Calculated properties

At the r²SCAN level, B3N2P (space group Imm2, no. 44) (uniaxial strain ε = +0.8% along [100]) (remark: doubtful) shows a hole effective mass mh* harmonically averaged over directions of 0.376 m_e.
According to PBEsol+D3, In2GaP3 (space group Imm2, no. 44) (uniaxial strain ε = -0.8% along [010]) has a hole effective mass mh* harmonically averaged over directions of 0.158 m_e, a strain energy of 0.495 meV atom⁻¹ and a tension-positive uniaxial stress of -0.820 GPa.
According to PBEsol, Cs2NaLaCl6 (cesium sodium lanthanum chloride) (space group P4/mmm, no. 123) (under 6 GPa pressure) (remark: doubtful) has a hole effective mass mh* harmonically averaged over directions of 3.437 m_e.
According to GFN1-xTB (tight binding), ordered Si0.5Ge0.5 (space group P3m1, no. 156) (sheared by +2.25% between the [1-100] and [0001] axes) (remark: doubtful: the gap is so narrow that the bands may be inverted) has a hole effective mass mh* harmonically averaged over directions of 0.173 m_e.
At the PBEsol level, ordered Hf0.25Zr0.75O2 (space group P2, no. 3) shows a hole effective mass mh* harmonically averaged over directions of 2.173 m_e.
At the PBEsol level, 3C-carborundum shows a hole effective mass mh* harmonically averaged over directions of 0.493 m_e. In the lab, it shows a hole mass of 0.45 m_e (3C).
At the r²SCAN level, beta-trisilicon tetranitride (space group P63/m, no. 176) (uniaxial strain ε = +1.2% along [1-100]) shows a hole effective mass mh* harmonically averaged over directions of 1.028 m_e, a strain energy of 1.586 meV atom⁻¹ and a tension-positive uniaxial stress of 4.189 GPa.
At the r²SCAN level, Rb2PtC2 (space group P-3m1, no. 164) (remark: doubtful) shows a hole effective mass mh* harmonically averaged over directions of 0.428 m_e.